When a Ge dopant on a Si site in cubic SrSi2 in P4132 (1 in 16) is calculated with DFT-r2SCAN, the theoretical energy of the lowest unoccupied state relative to the highest occupied state is 0.000 eV.
We ran DFT-PBE on P substituting for N (site 6 of 6) in InGaN2 in Cm (1 in 18) and found that its theoretical energy of the lowest unoccupied state relative to the highest occupied state is 0.079 eV.
When a neutral vacancy on the Se sublattice (next to 3 Ga) in trigonal InGaSeTe in P3m1 (32-atom cell) is calculated with HSE06@PBE (remark: doubtful: the step to a band edge, which was taken from another method's bands, may not hold here), the theoretical energy of the lowest unoccupied state relative to the highest occupied state is 0.120 eV.
When kesterite-type Cu2ZnSnSe4 is calculated with AM05 (remark: doubtful: the k-points may have missed a band edge, or a crossing of bands), the theoretical energy of the lowest unoccupied state relative to the highest occupied state is 0.025 eV.
We ran r²SCAN+D3(BJ) on a neutral P-on-Ga antisite in In2GaP2As in Imm2 (30-atom cell) and found that its theoretical energy of the lowest unoccupied state relative to the highest occupied state is 0.416 eV.
When a neutral Te interstitial in WMoSTe3 in P3m1 (24-atom cell) is calculated with DFT (LDA), the theoretical energy of the lowest unoccupied state relative to the highest occupied state is 0.000 eV.
We ran HSE06@PBE on a Si dopant on a B site in a sheet of BN (1 in 16) and found that its theoretical energy of the lowest unoccupied state relative to the highest occupied state is 2.692 eV, its total spin moment per cell is 1 μ_B and its highest spin moment of any atom is 0.250 μ_B.
We ran PBE+U on As substituting for S (next to 3 Cd and 1 Zn) in Cd2ZnS2Se in P3m1 (25% As) and found that its theoretical energy of the lowest unoccupied state relative to the highest occupied state is 0.000 eV.